PBEsol on r2SCAN+rVV10 geometries run on polar o-phase (Pca21) ZrO2 (001) film with 6 layers of metal ions and vacuum on both sides, polar axis along c, F⁻ added to the positive face and F substituted for O on the negative face, 2 of each per 27 Å² cell, face polarity as cut (remark: not checked against measurements; the film left that phase as it relaxed, and what it became depends on the search; rough, as the bare film leaves this phase) finished: surface charge-pair formation energy E_f with respect to the clean film (per pair, HF in, H2O out, favorable if negative) = -2.630 eV
harmonic transition-state theory on rev-vdW-DF2 run on the reaction CCH2CHCCCHCHC* → CCHCHCCCHCHC* + H* on Ir(100) (remark: this method missed its lab check on barriers) finished: log10 of the forward rate constant in s⁻¹ at 200 °C = 6.2, log10 of the forward rate constant in s⁻¹ at 300 °C = 7.4, log10 of the forward rate constant in s⁻¹ at 400 °C = 8.3, log10 of the backward rate constant in site⁻¹ s⁻¹ at 300 °C and unit coverages = 4.4
PBEsol ΔSCF on r2SCAN geometries run on tetragonal SrTiO3 in I4/mcm, Cd dopant on a Ti site, charge -2, atom: Sr with 12 O at 2.59 to 2.98 Å, 3.4 Å from the defect (remark: such values missed their lab check, which had only other elements) finished: ΔBE(Sr 3d) vs. defect-free bulk = 0.15 eV
DFT-r2SCAN run on amorphous ternary oxide containing gallium and zinc in a mole ratio of 2 to 1, O atom (bonded to 3 Ga; 2.89 Å from the defect) at an O vacancy (charge +2; the missing O was bonded to 2 Ga and 1 Zn; nearest metals Zn at 2.4 Å, Ga at 2.5 Å, Ga at 2.8 Å, Ga at 2.9 Å and Zn at 3.3 Å) (remark: not checked against measurements; a learned potential made the glass; without the cell's charged background, about 0.2 eV higher per unit of positive charge; with the core hole its sign may differ) finished: initial-state contribution to the O 1s binding energy shift from the average over O atoms in the defect-free film = 0.56 eV, O 1s BE shift (initial state only, same atom, defective minus pristine) = 0.02 eV
r2SCAN+rVV10//rev-vdW-DF2 run on Si3H8(ads) → SiH3SiH2SiH2(ads) + H(ads) on HfSi(210) (Si termination, b < c < a setting) (remark: the same calculation in rev-vdW-DF2 missed its lab check; an adsorbate has partly split) finished: Ea from the adsorbed reactant = 0.27 eV
PBE0-D3(BJ)/SMD//B3LYP-D4 with no outer waters run on aqueous conversion of [Hf(H3SiO4)2(OH)4]²⁻ (octahedral, singlet, ligand bound by 2 O, protonated at O ×6) to [Hf(H2SiO4)(H3SiO4)(OH)3]²⁻ (octahedral, singlet, ligand bound by 3 O, protonated at O ×5), balanced by liquid water; ligand, in any protonation state: silicate (remark: not checked against measurements) finished: standard Gibbs free energy change at 25 °C = 16.8 kJ/mol
r2SCAN+rVV10 run on α-cristobalite SiO2(101) with 4.9 single silanols per nm², gain peak (mostly the antisymmetric N-C stretch of CH3 bonded to N) in the infrared difference spectrum (after less before, reacting groups only, field normal to the surface, 20 cm-1 line width) of the step O-SiMe3* + Sn(NMe2)4 → O-Sn(NMe2)3* + SiMe3(NMe2) (earlier: SiMe3(NMe2) binds at O-H and loses NMe2 as HNMe2), 1.6 nm² cell (remark: such values missed their lab check in r2SCAN+rVV10; the product may have lower forms) finished: harmonic frequency ω = 1184 cm-1
RPBE run on grain-boundary diffusion of B in the Σ9 (114)[1-10] symmetric tilt boundary of bcc Mo (remark: the same calculation in r2SCAN missed its lab check) finished: Em of interstitial B along [1-10] = 1.82 eV, Em of interstitial B along [22-1] = 3.30 eV
HSE06 + transition-state theory with r2SCAN prefactors run on hydrogen interstitial defect in a-In-W-O, In/W = 5/1, sample #2, 165 atoms (remark: a learned potential made the glass; the activation energy is too high, to judge by measurements on In-Ga-Zn oxides) finished: log10 of the defect diffusivity in cm²/s, charge +1, 100 °C = -23.5, log10 of the defect diffusivity in cm²/s, charge +1, 200 °C = -18.8, log10 of the defect diffusivity in cm²/s, charge +1, 300 °C = -15.7, log10 of the defect diffusivity in cm²/s, charge +1, 400 °C = -13.5
DFT-r2SCAN run on chlorine at the [1-10] tilt Σ3 (112) symmetric coincidence-site-lattice grain boundary in BCC W, substitutional at the most open W site, one solute per 0.74 nm² (remark: this method missed its lab check) finished: E_seg vs. substitutional solute in bulk W (E_seg < 0: segregation favored) = -0.20 eV
DFT-r2SCAN run on amorphous In-Ga-Zn oxide (In:Ga:Zn = 3:1:1), O atom (bonded to 4 In; 3.83 Å from the defect) at an O vacancy holding one H (charge +1; as H on metal; the missing O was bonded to 3 In and 1 Zn; nearest metals In at 2.1 Å, In at 2.2 Å, Zn at 2.2 Å, In at 2.4 Å and Ga at 2.9 Å) (remark: not checked against measurements; a learned potential made the glass; without the cell's charged background, about 0.2 eV higher per unit of positive charge; with the core hole its sign may differ) finished: initial-state contribution to the O 1s binding energy shift from the average over O atoms in the defect-free film = 0.39 eV, O 1s BE shift (initial state only, same atom, defective minus pristine) = 0.10 eV
DD-RSH-CAM run on tetragonal PbTiO3, Re dopant on a Pb site (remark: spin-orbit coupling matters here, and is left out; less sure for a partly filled d or f shell; a charge may not be stable) finished: (-1/0) thermodynamic transition level above the valence band edge = 2.63 eV, (-1/0) thermodynamic transition level below the conduction band edge = 1.23 eV, (-2/-1) thermodynamic transition level above the valence band edge = 2.71 eV, (-2/-1) thermodynamic transition level below the conduction band edge = 1.15 eV
DFT-r2SCAN run on HfSi2 in Cmcm, substrate-free layer, 0.55 nm thick, parallel to the (001) plane, 3 atomic layers thick, [100] transport direction, T = 300 K (remark: not checked against measurements) finished: Sharvin conductance per unit width with EF shifted by -0.2 eV = 4.81 G₀/nm, Sharvin conductance per unit width with EF shifted by -0.1 eV = 5.00 G₀/nm, Sharvin conductance per unit width with EF shifted by +0.1 eV = 5.90 G₀/nm, Sharvin conductance per unit width with EF shifted by +0.2 eV = 5.57 G₀/nm
DFT-HSE06 run on corundum (Al2O3), defect pair of a Ga dopant on an Al site and a Ga dopant on an Al site, charge +1, spin 1/2, about C1 symmetry, nucleus: Ga with 5 O at 1.84 to 2.04 Å, part of the defect, 2.39 Å from the atom with the most spin (remark: the isotropic part lacks core polarization) finished: ⁶⁹Ga A-tensor eigenvalue of least magnitude = -54.1 MHz, middle principal value of A(⁶⁹Ga) by magnitude = -58.8 MHz, principal value of A(⁶⁹Ga) with the greatest magnitude = -59.4 MHz
DFT-HSE06 run on c-BN, defect pair of a C dopant on a N site and a S dopant on a N site, charge +1, spin 1/2, about Cs symmetry, nucleus: B with 4 N at 1.56 to 1.58 Å, 3.97 Å from the atom with the most spin finished: e²qQ/h for ¹¹B = 0.33 MHz, quadrupole asymmetry parameter = 0.06, ∫(ρ↑ − ρ↓) dV over the atom's Voronoi cell = 0.013 electrons, s-orbital spin population in the atom's PAW sphere = 0.001 electrons, PAW-sphere p spin population of the atom = 0.010 electrons
rev-vdW-DF2 run on WCl5 adsorbed on the silicon-terminated (112) face of tetragonal WSi2 already covered with 18.5 tungsten atoms per square nanometer, in-plane cell area 1.24 nm² (remark: an adsorbed state may be short-lived; it may split as it lands; the layer is metastable) finished: shortest W-W bond length at the adsorbate/surface interface = 2.71 Å, shortest Cl-W distance (adsorbate Cl, surface W) = 2.44 Å, longest W–Cl bond in the adsorbed species = 2.67 Å
DFT-HSE06 run on monoclinic HfO2 in P21/c, Lu on Hf's site next to Zr on Hf's site, charge +1, spin 1, about C1 symmetry finished: sum of Hf atomic spin populations = -0.05 electrons, sum of Lu atomic spin populations = 0.01 electrons, sum of O atomic spin populations = 2.07 electrons, sum of Zr atomic spin populations = -0.02 electrons
DD-PBE0 on HSE06 geometries run on diamond cubic Si, defect pair of substitutional Al and substitutional Se, charge 0, spin 1/2, about C3v symmetry, nucleus: Si with 4 Si at 2.36 Å, 3.7 Å from the atom with the most spin, mean of 6 alike (remark: probably depends on the cell's size; the isotropic part lacks core polarization) finished: ²⁹Si isotropic hyperfine coupling constant = -15.5 MHz, anisotropic ²⁹Si hyperfine constant b (A∥ = a + 2b) = -0.78 MHz
DFT-HSE06 run on wurtzite AlN, defect pair of a Ge dopant on an Al site and an O dopant on a N site, charge -1, spin 1/2, about C1 symmetry, nucleus: Al with 1 O at 1.84 Å and 3 N at 1.90 to 1.96 Å, 2.77 Å from the atom with the most spin (remark: this charge is never the stable one; the sign means little, as η is near 1) finished: ²⁷Al CQ = -3.44 MHz, quadrupole asymmetry parameter = 0.94
DFT (LDA) run on cubic rocksalt (B1) AlN with magnesium and tungsten substituting 12.5% and 4.17% of the cations, respectively, fully relaxed Al40Mg6W2N48 supercell, one special quasi-random structure (remark: not checked against measurements) finished: lattice parameter a = 4.062 Å
LC-ωPBE-D3(BJ)/SMD//B3LYP-D4 run on hydrolytic cleavage of the germanium–silicon bond of the SiGe model compound Ge(SiH3)2(OH)-SiH3 facilitated by aqueous NH3, 3 additional explicit H₂O, etchant at 1 mol L⁻¹, associative reaction path (remark: this method missed its lab check) finished: ΔG of the reactant complex vs. separated reactants (25 °C) = 14.4 kJ/mol, relative free energy ΔG of the adduct IM1 at 25 °C (separated reactants taken as zero) = 46.5 kJ/mol, ΔG(separated reactants → Int2) at 25 °C, with the bond cleaved and a new substituent on the central atom = 130.0 kJ/mol, Gibbs free energy of TS3 (H transfer) relative to the separated reactants at 25 °C = 130.3 kJ/mol, relative Gibbs energy of the post-reaction complex (25 °C, separated reactants as zero) = 9.4 kJ/mol
r2SCAN+rVV10//rev-vdW-DF2 run on atomic aluminum adsorbed on rhodium (211) with aluminum preadsorbed at 5.6 atoms/nm², in-plane cell area 1.07 nm² (remark: the same calculation in rev-vdW-DF2 missed its lab check on clean surfaces; the slab's lower magnetic state isn't used) finished: formation energy, Al(s) reference = -1.45 eV, coverage-induced change in adsorption energy from the clean surface (positive if weaker) = 0.77 eV
HSE06 on r2SCAN geometries run on amorphous Ga2O3, Ga atom (bonded to 4 O; 3.74 Å from the defect) at an O vacancy (charge +2; the missing O was bonded to 3 Ga; nearest metals Ga at 2.4 Å, Ga at 2.7 Å, Ga at 2.8 Å, Ga at 3.0 Å and Ga at 3.0 Å) (remark: such values missed their lab check; a learned potential made the glass) finished: ⁷¹Ga QCC (C_Q) = -9.6 MHz
binary-encounter-Bethe (BEB) theory on G0W0 levels//ωB97X-D3(BJ) run on gaseous SbHBr2, name: dibromohydridoantimony (remark: this method missed its lab check) finished: peak electron-impact total ionization cross section (TICS) = 13.9 Å²
HSE06 on r2SCAN geometries run on SiC in P63mc, interstitial Na at the threading edge (a-type) dislocation, 4H polytype, Burgers vector 1/3⟨11-20⟩, line along [0001], glide plane (1-100), lowest core structure found, one defect per 10.1 Å of line (remark: the same calculation in r2SCAN missed its lab check in Si; the clean core has a lower form, which was corrected for; may not be converged with the cell's size; a better reconstructed core would probably bind less) finished: segregation energy to the dislocation with EF at VBM + 0.97 eV, sign chosen so that positive means attraction = 5.32 eV, segregation energy to the dislocation with EF at VBM + 1.89 eV, sign chosen so that positive means attraction = 6.38 eV
harmonic transition-state theory on r2SCAN+rVV10//rev-vdW-DF2 run on decomposition of surface-bound CH3CH(CH3)NCHCHNC(CH3)CH3 to surface-bound CH3CH(CH3)NCHCNC(CH3)CH3 and hydrogen adatom on Ni(111) (remark: the same calculation in rev-vdW-DF2 missed its lab check on barriers) finished: log10 of the forward rate constant in s⁻¹ at 200 °C = 9.9, log10 of the forward rate constant in s⁻¹ at 300 °C = 10.6, log10 of the forward rate constant in s⁻¹ at 400 °C = 11.0, log10 of the backward rate constant in site⁻¹ s⁻¹ at 300 °C and unit coverages = 7.5
DD-PBE0 on HSE06 geometries run on wurtzite ZnO in P6_3mc, vanadium dopant on a Zn site, charge +1, spin 1, about C3v symmetry, nucleus: Zn with 4 O at 1.95 to 2.04 Å, 3.22 Å from the atom with the most spin, mean of 3 alike (remark: the isotropic part lacks core polarization) finished: ⁶⁷Zn isotropic hyperfine interaction A_iso = 2.53 MHz, Zn-67 anisotropic HFCC A_dip (A∥ = A_iso + 2A_dip) = 0.21 MHz
rev-vdW-DF2 with spin-orbit coupling run on SnSSe (S-Sn-Se from the bottom) on ZrS2 bilayer in AbC AbC stacking, stacking listed bottom to top, anions in uppercase, layers strained to a common in-plane lattice constant (remark: not checked against measurements) finished: vacuum-aligned VBM at Γ (upper-side vacuum) = -5.868 eV, proportion of the valence-band-edge state localised in layer 1 from the bottom = 0.00 %, proportion of the valence-band-edge state localised in layer 2 from the bottom = 100 %, CBM at M vs. vacuum (top surface) = -5.320 eV, share of the CBM partial charge density in layer 1 from the bottom = 48 %, share of the CBM partial charge density in layer 2 from the bottom = 52 %
HSE06 ΔSCF on r2SCAN geometries run on zircon-type HfSiO4, defect pair of a N dopant on an O site and a Ti dopant on a Hf site, charge -1, atom: Ti with 1 N at 1.83 Å and 7 O at 2.08 to 2.49 Å, part of the defect (remark: such values missed their lab check, which had only other elements) finished: Ti 2p BE shift referenced to the titanium-on-hafnium defect with charge 0 = -1.65 eV
DFT-r2SCAN run on hexagonal GaN, defect pair of a Li dopant on a Ga site and a Si dopant on a Ga site, most favourable atomic arrangement for each defect charge (remark: not checked against measurements) finished: (-1/0) thermodynamic transition level above the valence band edge = 0.37 eV, shift per unit pressure of the (0/-1) defect level measured from the valence band edge, ET − EV = -6 meV/GPa, linear pressure coefficient of E_CBM − ε(0/-1) = 42 meV/GPa
HSE06 on r2SCAN geometries run on amorphous ternary oxide containing indium and gallium in a mole ratio of 1 to 5, Ga atom (bonded to 4 O; 2.31 Å from the defect) at interstitial H (charge -1; as a hydroxyl; nearest metals Ga at 2.3 Å, Ga at 2.6 Å, In at 2.7 Å, Ga at 2.8 Å and Ga at 3.1 Å) (remark: such values missed their lab check; a learned potential made the glass; metals trap two of the electrons, and in HSE06 such forms are almost never as stable as charge +1) finished: ⁷¹Ga QCC (C_Q) = 17.2 MHz
DFT-HSE06 run on hydrogen interstitial defect in a-In-Mg-O, In/Mg = 5/1, simulation cell of 145 atoms, sample ID 2, Fermi level at the conduction band bottom, energies vs. ½H2 (remark: a learned potential made the glass; not checked against measurements; includes a lasting rearrangement of the glass) finished: E_form at the most stable site (OH beside 2 trapped e⁻, q = -1) = 0.06 eV